Simulation summary

Task: estimate the r2SCAN+rVV10 on r2SCAN geometries result for decohesion at a (10-10) layer of selenium atoms substituting for nitrogen in AlN (space group P6_3mc) (wurtzite phase, Se areal density 1.62 nm⁻², i.e. 1 per 4 in-plane primitive cells, no net charge, cleavage between atomic layers separated by 1.79 Å, mixed Al/N termination on each side) (remark: not checked against measurements).
Answer: W_sep(with Se) − W_sep(pure) per Se atom for rigid cleavage -4.00 eV, maximum traction under rigid separation (estimated at the r2SCAN peak-traction opening) 40.5 GPa and estimated change in peak cohesive stress (σ_max − σ_max,pure)/σ_max,pure at the r2SCAN peak-traction opening -10.7 %